Task: estimate the r2SCAN result for monoclinic In$_2$Ga$_2$SSe$_3$ (Pm, monoclinic).
Answer: calculated band gap E$_g$ 1.2 eV

Task: estimate the HSE06 result for the (010) orthorhombic HCdOF surface (Pmn2$_1$, orthorhombic) (11.0 Å film).
Answer: calculated band gap E$_g$ 3.9 eV

Task: estimate the HSE06 result for the (101) surface of YHfNi (P4/nmm) (14.6 Å film).
Answer: calculated band gap E$_g$ 0.0 eV

Task: estimate the HSE06+D3(BJ) result for a freestanding sheet of orthorhombic ScOBr (Pmmn, orthorhombic) (3 layers).
Answer: calculated band gap E$_g$ 4.8 eV

Task: estimate the PBEsol result for the (010) orthorhombic PbTe$_2$ surface (Pnnm, orthorhombic) (11.8 Å film) (remark: doubtful: the gap is so narrow that the bands may be crossed or inverted).
Answer: calculated band gap E$_g$ 0.0 eV

Task: estimate the PBEsol result for a (110) thin film of PtAg (about 8 Å thick ({100} on the underlying cubic axes), with Cd for the outermost Ag).
Answer: calculated band gap E$_g$ 0.0 eV

Q: What does HISS give for monoclinic Hg$_4$S$_3$Se (Pm, monoclinic)?
A: The calculated band gap E$_g$ is 0.7 eV.

Q: What does PBEsol give for the (100) surface of NpRu2Si2 (I4/mmm) (4.1 Å film)?
A: The calculated band gap E$_g$ is 0.0 eV.

Task: estimate the HSE06 result for the (100) surface of Ca2CuFeO3Se (P4/nmm) (3.8 Å film).
Answer: calculated band gap E$_g$ 0.0 eV

Task: estimate the HSE06 result for monoclinic Pt$_5$Al (C2/m, monoclinic).
Answer: calculated band gap E$_g$ 0.0 eV

Q: What does v2-sregTM give for the (110) surface of Zr2Co2Sn (Cmmm) (11.2 Å film)?
A: The calculated band gap E$_g$ is 0.0 eV.

Q: What does HSE03 give for the (010) monoclinic Pb$_4$SnS$_4$Se surface (Cm, monoclinic) (8.4 Å film)?
A: The calculated band gap E$_g$ is 1.7 eV.

Task: estimate the PBEsol result for the (010) orthorhombic Ru$_3$Ga$_2$Al surface (Cmmm, orthorhombic) (12.7 Å film).
Answer: calculated band gap E$_g$ 0.0 eV

Q: What does r²SCAN+D3(BJ)-ATM give for monoclinic Sr$_2$ZnGeN (P2$_1$/m, monoclinic)?
A: The calculated band gap E$_g$ is 0.0 eV.

Task: estimate the vdW-DF3-opt2 result for the (100) tetragonal WPtNi surface (I4mm, tetragonal) (5.4 Å film).
Answer: calculated band gap E$_g$ 0.0 eV

Q: What does HSE06 give for trigonal PtSnMoS$_6$ (P312, trigonal)?
A: The calculated band gap E$_g$ is 0.4 eV.